Simulation summary

cubic Sc$_2$O$_3$ (space group Ia$\bar{3}$), complex of the O vacancy and substitutional N on the O site, charge state -1, C1 symmetry / RPBE at r2SCAN's lattice / ⟨d(N–Sc)⟩ over 4 Sc neighbors of the defect N: 2.066 Å